formula, space group, system, functional, remark, "lowest resonant phonon-scattering frequency (sharp or broad, from the scattering phase shifts) [THz]"
monoclinic gallium oxide, -, "P_O center, threefold (two tetrahedral Ga neighbors) O site, charge +1, P relaxed off the site", HSE06 (partly with r²SCAN force constants) + T-matrix, not checked against measurements; the defect's scattering is probably a little low; a charged defect's resonance can depend on the cell's size, 2.6
cubic indium oxide, -, "Cu_In center, S6-symmetric In site, neutral, 2 unpaired electrons", r²SCAN + T-matrix, not checked against measurements; leaves out scattering by the defect's spin or reorientation, 4.1
BN, F-43m, "interstitial P, charge +1", r²SCAN + T-matrix, not checked against measurements; the defect's scattering is probably a little low; a charged defect's resonance can depend on the cell's size, 6.2
zinc-blende GeSi, "F-43m, cubic", "Cu_i center, ordered model, charge +1", HSE06 (partly with r²SCAN force constants) + T-matrix, "not checked against measurements; the real, disordered material conducts heat much less well", 1.9